When a Zn atom (bonded to 3 O; to 5 O without the defect; 2.56 Å from the defect) at an O vacancy holding two H (charge 0; as two H on metals; the missing O was bonded to 2 In, 1 Ga and 1 Zn; nearest metals In at 2.0 Å, Ga at 2.3 Å, Zn at 2.6 Å, In at 2.6 Å and Zn at 3.5 Å) in low-density a-InGaZnO₄ (ρ = 4.75 g/cm³) is calculated with DFT (r2SCAN) (remark: such values missed their lab check; a learned potential made the glass; includes a lasting rearrangement of the glass), the ⁶⁷Zn quadrupolar coupling constant C_Q is -44.4 MHz and the asymmetry parameter of the nuclear quadrupole interaction is 0.88. When a Pca2_1 ZrO₂ (100) slab in vacuum (6 cation layers) (polar c axis, 1×2 surface cell (51 Å²), unpassivated, 2 Sm_Zr + 1 V_O per cell, Sm in the surface cation layer) is calculated with r2SCAN+rVV10 (remark: not checked against measurements; the doped film is only metastable), the average bond-vector distortion on doping, cation layer 1 counted from the dopant side is 0.80 Å, the average bond-vector distortion on doping, cation layer 2 counted from the dopant side is 0.39 Å, the average bond-vector distortion on doping, cation layer 3 counted from the dopant side is 0.14 Å, the average bond-vector distortion on doping, cation layer 4 counted from the dopant side is 0.04 Å, the average bond-vector distortion on doping, cation layer 5 counted from the dopant side is 0.02 Å and the average bond-vector distortion on doping, cation layer 6 counted from the dopant side is 0.01 Å. We ran DFT (PBEsol) on the 8-formula-unit PbTiO₃ perovskite supercell with 4 Zr substituted for Ti (single special quasirandom structure, fully relaxed (zero stress), SG Cc) (remark: not checked against measurements) and found that its lowest Γ-point optical phonon frequency (40-atom cell, no LO-TO splitting) is 33 cm-1 and its max. optical phonon freq. at Γ (40-atom cell, no NAC) is 794 cm-1. When an F atom (in C4F6; bonded to C; F-C 1.37 Å; one of 3 alike) of reacted hexafluorobutadiene (turned into C5H3F6 (with CH3 from the slab, on Si)) on α-cristobalite SiO2(101) with 4.9 Si-CH3 per nm² (coverage 0.61 per nm²) is calculated with HSE06 ΔSCF on r2SCAN+rVV10 geometries (remark: not checked against measurements; other products may be lower), the EB(F 1s) minus mean EB of the 6 F bonded to C in gaseous C₄F₆ is -2.42 eV.